Calculated properties

rev-vdW-DF2 on r²SCAN+rVV10 geometries run on CaMgSi2O6 glass, reaction Si-O + HF → Si-F + H-O of one molecule with one Si-O bond, at one 1.6 Å bond of the attacked SiO4 unit, selected for low transition-state energy, the leaving O bound to 1 Si and 2 Ca at 94° and 134° from the bond (remark: barely checked against measurements; a learned potential made the glass; other bonds change too; probably about 0.2 eV too low, to judge by coupled cluster on molecules; the search is unsure in glasses with a metal; the attacked bond doesn't fully break) finished: transition-state energy relative to the gas-phase molecule and pristine glass = -0.19 eV
rev-vdW-DF2 on r²SCAN+rVV10 geometries run on Al2SiO5 glass, reaction Si-O + H2 → Si-H + H-O of one molecule with one Si-O bond, one typical bond, r(Si–O) = 1.62 Å, CN(attacked Si) = 5 O, CN(leaving O) = 1 Si + 2 Al, θ at O = 93°, 132° relative to the bond (remark: barely checked against measurements; a learned potential made the glass; other bonds change too; probably about 0.2 eV too low, to judge by coupled cluster on molecules; the search is unsure in glasses with a metal; the attacked bond doesn't fully break) finished: transition-state energy relative to the gas-phase molecule and pristine glass = 2.86 eV, energy barrier relative to the most stable pre-reaction complex at the bond = 2.52 eV
r²SCAN+rVV10 run on Ta3N5 glass, reaction Ta-N + H2S → Ta-SH + H-N of one molecule with one Ta-N bond, one representative bond of length 2.09 Å between the attacked Ta (bound to 5 N) and the departing N (bound to 4 Ta, at 97°, 99° and 148° to the bond) (remark: barely checked against measurements; a learned potential made the glass; other bonds change too; probably about 0.2 eV too low, to judge by coupled cluster on molecules; the search is unsure in glasses with a metal; the attacked bond doesn't fully break) finished: transition-state energy relative to the gas-phase molecule and pristine glass = 1.83 eV, energy barrier relative to the most stable pre-reaction complex at the bond = 0.31 eV
rev-vdW-DF2 on r²SCAN+rVV10 geometries run on Nb2O5 glass, reaction Nb-O + NH3 → Nb-NH2 + H-O of one molecule with one Nb-O bond, one representative site, d(Nb–O) = 2 Å, ∠Nb–O–Nb = 148°, attacked Nb bound to 6 O, leaving O to 2 Nb (remark: barely checked against measurements; a learned potential made the glass; other bonds change too; probably about 0.2 eV too low, to judge by coupled cluster on molecules; the search is unsure in glasses with a metal; the attacked bond doesn't fully break) finished: transition-state energy relative to the gas-phase molecule and pristine glass = 1.49 eV
HSE06-D3(BJ)//r²SCAN+rVV10 with a CCSD(T) cluster correction run on Si0.5Ge0.5(100)-2×1 capped with one Cl per dimer atom, etch step (*Ge)(*Si)GeCl2 + Cl(g) → (*Ge)GeCl3 + *Si• (Cl• breaking the Ge-Si back bond, from the Ge side; once the site has reacted with 1 Cl2), at a site where one Ge atom starts bonded to Cl at 2.18, Cl at 2.27, Si at 2.44, Ge at 2.53 Å, 1.22 nm² cell (remark: this method missed its lab check on barriers; includes the strain of a crowded layer; one random arrangement of the alloy; semilocal DFT tends to lower or remove radicals' barriers; the path was followed in a higher electronic state; the saddle may be that of another motion; without the halogen atom's spin-orbit coupling) finished: ETS − E_separated reactants = -0.01 eV
r²SCAN+rVV10 run on m-HfO2(-111) carrying 2.3 terminal OH/nm², 2.3 bridging OH/nm² and 2.3 H2O/nm², reaction O-H* + MgCp2 → O-Mg(C5H5)* + CpH (first ligand exchange), slab model with a 1.31 nm² lateral cell (remark: this method missed its lab check on barriers; a higher saddle may lie on the way) finished: ETS − E(separated reactants) = -0.91 eV, reverse activation barrier measured from the adsorbed final state = 0.77 eV
ωB97M-V//r²SCAN+rVV10 run on hydroxylated β-Ga2O3(010) surface (5.8 terminal OH nm⁻², 5.8 bridging OH nm⁻²), reaction O-H* + Sn(OMe)4 → O-Sn(OMe)3* + MeOH (first ligand exchange), slab model with a 1.37 nm² lateral cell (remark: r2SCAN+rVV10 missed its lab check on barriers; a higher saddle may lie on the way) finished: ETS − E(separated reactants) = -2.18 eV, reverse activation barrier measured from the adsorbed final state = 0.05 eV
PBE0-D3(BJ) on r²SCAN+rVV10 geometries run on BPSG dielectric containing three boron and two phosphorus atoms per 14 silicon atoms (represented by Si28B6P4O75), reaction Si-O + CH3OH → Si-OCH3 + H-O of one molecule with one Si-O bond, one representative site, d(Si–O) = 1.6 Å, ∠Si–O–Si = 138°, attacked Si bound to 4 O, leaving O to 2 Si (remark: barely checked against measurements; the glass is a bond-switching model; probably about 0.2 eV too low, to judge by coupled cluster on molecules; a higher saddle may lie on the way) finished: transition-state energy relative to the gas-phase molecule and pristine glass = 1.86 eV, energy barrier relative to the most stable pre-reaction complex at the bond = 1.62 eV
rev-vdW-DF2 on r²SCAN+rVV10 geometries run on amorphous H12Si108 (a-Si:H, 10 at.% H), reaction Si-Si + HBr → Si-Br + H-Si of one molecule with one Si-Si bond, one bond picked for low ETS, r = 2.43 Å, attacked Si coordination: 4 Si, leaving Si coordination: 4 Si at 94°/104°/126° to the bond (remark: barely checked against measurements; a learned potential made the glass; some cells of the glass have a lower form; probably about 0.2 eV too low, to judge by coupled cluster on molecules) finished: transition-state energy relative to the gas-phase molecule and pristine glass = -0.20 eV
rev-vdW-DF2 on r²SCAN+rVV10 geometries run on amorphous Hf2Si2O5N2, reaction Hf-O + H2 → Hf-H + H-O of one molecule with one Hf-O bond, at one 2.33 Å bond picked as typical, with the attacked Hf bonded to 5 O and 2 N, and the leaving O to 1 Si and 2 Hf at angles of 87° and 108° to the bond (remark: barely checked against measurements; a learned potential made the glass; probably about 0.2 eV too low, to judge by coupled cluster on molecules; the search is unsure in glasses with a metal; the attacked bond doesn't fully break) finished: transition-state energy relative to the gas-phase molecule and pristine glass = 1.76 eV
RPBE//r²SCAN+rVV10 run on Si3N4 (amorphous, surface NH2: 4.3 nm⁻², surface NH: 4.3 nm⁻²), etch step (*N)3Si(NH2) + HF(g) + H2O(g) → (*N)2SiF(NH2) + *NH + H2O(g) (HF breaking the Si-N back bond, with H2O as the proton's relay), Si site, reactant r(Si-N) = 1.72, 1.75, 1.77, 1.77 Å, rupture of the 1.77 Å bond, A_cell = 1.16 nm² (remark: r2SCAN+rVV10 missed its lab check on barriers; a higher saddle may lie on the way; a lower path may exist; its edge-sharing tetrahedra may be unusually reactive; one patch of a glass that a learned potential made; one site of one small amorphous model; the surface is metastable, as it has a lower form) finished: energy of the transition state with respect to the infinitely separated reactants = 1.11 eV
rev-vdW-DF2//r²SCAN+rVV10 run on InN (0001) surface, 2×2, In adatoms, otherwise adsorbate-free, reaction C3H8(g) → CH(CH3)2* + H* (dissociative adsorption; CH(CH3)2 goes to the In adatom and H to the In rest atom) at an adatom and the nearest rest atom (bare In and bare In), slab model with a 1.30 nm² lateral cell (remark: r2SCAN+rVV10 missed its lab check on barriers; its electronic state is in doubt; the path was followed in a higher electronic state) finished: ETS − E(separated reactants) = 1.38 eV
rev-vdW-DF2 on r²SCAN+rVV10 geometries run on La2Hf2O7 glass, reaction La-O + H2O → La-OH + H-O of one molecule with one La-O bond, lowest value found among bonds of this type (remark: barely checked against measurements; a learned potential made the glass; probably about 0.2 eV too low, to judge by coupled cluster on molecules; the search is unsure in glasses with a metal; the attacked bond doesn't fully break; the energy may include a settling of the glass) finished: transition-state energy relative to the gas-phase molecule and pristine glass = -0.75 eV